Simulation summary

r²SCAN+rVV10 predicts that the etch step (*C)2CH2 + H(g) → (*C)CH3 + *C• (H• breaking the C-C back bond; once the site has reacted with 1 H2) on diamond(100)-2×1 with two H per surface dimer, one on each atom (1.01 nm^2 surface supercell) has a carbon-hydrogen distance in the transition-state geometry, for the bond that forms of 1.40 Å, a C–C distance at the saddle point, bond broken by the reaction of 1.84 Å and a lower bound on the imaginary frequency of the transition state of 1227 cm-1.
r²SCAN+rVV10 predicts that the reaction Et* → CH2=CH2* + H* (ligand's decomposition on a metal; following C2H6 → Et* + H) on bare W(110) (1.13 nm² cell) has a d(C–H) at the TS (bond cleaved) of 1.52 Å and a lower bound on the imaginary frequency of the transition state of 1009 cm-1.